* Ge₂SbGaTe₅ (No. 156), -0.8% (0001) biaxial strain: PBE DOS within ~0.2 eV of EF 0.302 states/eV per atom
* tetragonal Mn₂Sb: vdW-DF-cx (remark: not the ground state) magnetic moment 2.26 μ_B/atom; vs experiment: saturation moment per atom = 0.624 μB